DFT results

r2SCAN meta-GGA predicts that YHfN2 [R-3m] has a K0 of 223 GPa.